DFT results

Task: estimate the HSE06 hybrid DFT result for Mg30MnO32Y in P4/mmm, No. 123.
Answer: largest unsigned sphere-projected magnetic moment among manganese sites 3.66 μ_B

Task: estimate the r2SCAN+rVV10 result for AlAs2Rb2Tl in Ibam, No. 72.
Answer: average volume per atom 31.0 Å³ per atom

Q: What does r2SCAN meta-GGA give for Cu4LaMg in F-43m, No. 216?
A: The stiffness coefficient c11 is 124 GPa, the stiffness coefficient c12 is 69.6 GPa and the stiffness coefficient c44 is 39.5 GPa.

Q: What does r2SCAN meta-GGA give for Ba2Cu5Al5 in Amm2 (remark: metallic, and in good metals electrons carry most of the heat)?
A: The bulk-to-shear modulus ratio is 1.71, the longitudinal sound velocity is 4.88 km s⁻¹, the transverse elastic wave velocity vt is 2.80 km s⁻¹, the mean sound velocity vm is 3.11 km s⁻¹, the Debye temperature (ΘD) is 346 K and the theoretical minimum κL is 0.82 W/(m·K).

Task: estimate the r2SCAN meta-GGA result for BaNiCuSb2 in I-4m2.
Answer: formation enthalpy -0.54 eV per atom

Task: estimate the r2SCAN meta-GGA result for LaNi2Sb2 in C2/m, No. 12.
Answer: number of 5s electrons per antimony atom in filled states 1.6, occupied Sb 5s band center relative to the Fermi level -10.26 eV, number of 5p electrons per antimony atom in filled states 3.5 and occupied Sb 5p band center relative to the Fermi level -3.89 eV

Q: What does r2SCAN+rVV10 give for S4Tl2UY in P2/m, No. 10?
A: The distance to the convex hull is 33 meV/atom, the atomization energy per atom is 4.95 eV per atom, the D_calc is 6.79 g/cc and the E_form (SOC) is -1.476 eV per atom.

Task: estimate the r2SCAN+U+rVV10 result for Br4Cl2K2Mn in C2/m, No. 12.
Answer: mean Bader atomic volume of potassium 21.3 Å³, mean Bader atomic volume of manganese 9.2 Å³, mean Bader atomic volume of bromine 34.5 Å³ and mean Bader atomic volume of chlorine 29.3 Å³

Task: estimate the r2SCAN meta-GGA result for F6PuZn in Fm-3m, No. 225.
Answer: net spin moment 0.00 μB per atom

Q: What does r2SCAN meta-GGA give for La2Ni4GaSn3 in P-4m2?
A: The mean Bader atomic volume of lanthanum is 22.1 Å³, the mean Bader atomic volume of nickel is 16.6 Å³, the mean Bader atomic volume of gallium is 17.9 Å³ and the mean Bader atomic volume of tin is 22.6 Å³.

Task: estimate the r2SCAN meta-GGA result for CaNb2O9Sr3 in P21/c, No. 14.
Answer: distance to the convex hull 0.0 meV/atom, atomization energy per atom 6.30 eV per atom and D_calc 5.09 g/cc

Task: estimate the r2SCAN meta-GGA result for Co4Ge7Sc4 in I4/mmm, No. 139.
Answer: mean Bader charge on scandium atoms 1.49 e, mean Bader charge on cobalt atoms -0.25 e and mean Bader charge on germanium atoms -0.71 e